SrPt2Cd4 (space group #136), V_Sr^0 center, 28-atom host supercell by hybrid DFT (HSE06) → density of states within about 0.4 eV of the Fermi level 0.322 states/eV per atom
HfTa3C2 (space group #194), O_i^0 center, 48-atom host supercell by vdW-DF → density of states within about 0.4 eV of the Fermi level 0.533 states/eV per atom
Sr2CaPd3Sb4 (space group #115), V_Sr^0 center, 30-atom host supercell by DFT (r2SCAN) → density of states within about 0.4 eV of the Fermi level 0.411 states/eV per atom
PtPdAg14 (space group Amm2) by DFT (r2SCAN) → density of states within about 0.4 eV of the Fermi level 0.293 states/eV per atom
ScHf5C6 (space group #12), hafnium-site vanadium (site 1 of 3), substituted fraction x = 1/20 by HSE12s → density of states within about 0.4 eV of the Fermi level 0.172 states/eV per atom
Ti2RuZn (space group #123), H_i^0 center, 32-atom host supercell by hybrid DFT (HSE06) → density of states within about 0.4 eV of the Fermi level 0.307 states/eV per atom
Ca2MgPt7P3 (space group #119), V_Ca^0 center, 26-atom host supercell by hybrid DFT (HSE06) → density of states within about 0.4 eV of the Fermi level 0.276 states/eV per atom
Ti6GaSi (space group #187) by hybrid DFT (HSE06) → density of states within about 0.4 eV of the Fermi level 0.514 states/eV per atom